Computed values

r2SCAN run on Hf3O3N2 in Cmcm, (100) surface plane finished: surface energy = 1.34 J/m²
r2SCAN run on YZr4N5 in I4/m finished: V/N = 12.5 Å³ per atom
r2SCAN run on Na5Zr2F13 in C2/m, (20-1) surface plane finished: E_vac − E_VBM = 7.83 eV
anisotropic Eliashberg theory in r2SCAN run on C15 TiCr2 finished: anisotropic Migdal–Eliashberg critical temperature T_c (r²SCAN, SOC-corrected where applicable) = 0.0 K
PBEsol run on rock-salt ScS finished: ΔH_f = -2.01 eV atom⁻¹; vs experiment: formation enthalpy -413 kJ/mol, or -2.14 eV/atom (NaCl type, 298 K)
r2SCAN+D4 run on tetradymite (Bi2Te2S) finished: magnetization M = 0.00 μB per atom
r2SCAN+rVV10 run on Mn3FeGe2 in Amm2, (211) surface plane finished: surface energy = 1.46 J/m²
Boltzmann equation in r2SCAN, with Mg's mass set to 112.4 run on MgCd2S3 in Cmc21, temperature: 300, grain: 20, mass of: Mg, mass: 112.4 finished: directionally averaged κ_L at 300 K from the r2SCAN phonon BTE with one element's mass altered = 11.80 W m⁻¹ K⁻¹, lattice thermal conductivity along the most conductive direction at 300 K (BTE, r2SCAN, atomic mass of one element changed) = 12.68 W m⁻¹ K⁻¹, minimum over directions of the lattice thermal conductivity κ_l at 300 K from r2SCAN Boltzmann transport with mass substitution on one element = 11.01 W m⁻¹ K⁻¹, ratio of κ_ph along the most conductive direction to that along the least conductive at 300 K with one element assigned a different mass (Boltzmann transport, r²SCAN meta-GGA) = 1.15, direction-averaged κ_L at 300 K without isotope scattering (r2SCAN phonon BTE, modified atomic mass for one element) = 12.49 W m⁻¹ K⁻¹, mean fractional linewidth ⟨Γ/ω⟩ at T = 300 K from the phonon BTE (r2SCAN, one element assigned a different mass) = 0.65 %